Calculated properties

crystal  space group  case  theory  remark  result
O$_{6}$Pd$_{2}$Ti  P-31m  -  DFT-HSE06  -  elastic constant C$_{33}$ 270.9 GPa; elastic constant C$_{44}$ 161.6 GPa; ν (Hill average) 0.283; speed of sound (longitudinal, polycrystalline) 7.911 km/s; speed of sound (shear waves, polycrystal) 4.349 km/s; elastic Debye temperature θ$_{D}$ 665.6 K
Mo$_{2}$Ti  P6$_{3}$/mmc  -  PET-OMat-S (machine-learned potential)  without LO-TO splitting  highest-frequency Γ mode without LO–TO splitting 341 1/cm
HfNi4Au  F-43m  -  SevenNet-l3i5 (machine-learned potential)  -  ΔE$_{f}$ -0.43 eV atom⁻¹
AlMo$_{4}$TiW$_{2}$  R3m  R3m ordering, 75% unlike pairs  DFT-r2SCAN  -  atomic volume 15.6 Å^3/atom
AlCd$_{4}$GaPd$_{2}$  P-6m2  (0001) in-plane biaxial strain of +1.2%  r²SCAN+rVV10  -  DOS within ~0.2 eV of E$_{F}$ 0.225 states/eV per atom
EuIn$_{2}$  Imma  lattice parameters set to EuCd$_{2}$ values  MACE-MPA-0 (machine-learned potential)  doubtful: it relaxed to a cell whose proportions differ from the given one's by over 8%  polycrystalline shear modulus in the Voigt-Reuss-Hill approximation 23.07 GPa; VRH Young's modulus 58.14 GPa; ν (Hill average) 0.260; speed of sound (longitudinal, polycrystalline) 3.085 km/s; speed of sound (shear waves, polycrystal) 1.757 km/s; elastic Debye temperature θ$_{D}$ 190.9 K
CaCoGa$_{2}$Ni  P4$_{2}$/mmc  -  DFT-PBEsol  -  optical reflectance for 589 nm light 56.59 %; 589 nm refractive index 2.450; extinction coefficient at 589 nm 3.267; 193 nm refractive index 1.540; extinction coefficient at 193 nm 1.717; lowest optical-branch frequency at the BZ center (negative for an imaginary mode) 77.80 1/cm
silver aluminate  R-3m  lattice parameters set to AgGaO$_{2}$ values  DFT-HSE06  -  theoretical lowest direct band-gap energy E$_{dir}$ 4.222 eV